tetragonal MnFeAu₄Zn₂ (space group P4/mmm) | MACE-MPA-0 (machine-learned potential) | energy of mixing from MnAu2Zn and FeAu2Zn in the Fm-3m structure -10.54 meV/atom
trigonal YbAl₂Ge₂ (space group P3̄m1), (0001) surface plane, slab thickness = 20.2 Å | PBEsol | surface energy 0.97 J/m²
orthorhombic BeCdSe₂ (space group Pmn2₁), (100) surface plane, slab thickness = 5.8 Å | r2SCAN | ionization potential 6.20 eV
CrS2 (space group R3m), sheet, 2 layers | rMGGAC | theoretical smallest direct gap 0.895 eV
laurionite-type HPbOI, antimony-for-lead substitution, dopant: Sb, 25% | PBEsol | net spin moment of the cell 0.997 μB | largest spin moment on one atom 0.186 μB
monoclinic Y₇Ga₃N₂ (space group P2/m), tin-for-gallium substitution (16-fold site), 1 out of 6 | LDA (remark: doubtful: it includes the strain energy of another functional's geometry) | substitution energy -0.83 eV
orthorhombic Sc₂NiIn₂Sn₄ (space group Cmmm), (110) surface plane, slab thickness = 12.4 Å | r2SCAN+rVV10 (remark: doubtful: it includes the strain energy of another functional's geometry) | surface energy 1.13 J/m²
tetragonal In₄AlAs₄Sb (space group I4̄m2), gallium-for-aluminum substitution, 1 out of 5 | HISS | theoretical widest gap near the Fermi level 0.749 eV | theoretical gap between filled and empty levels 0.749 eV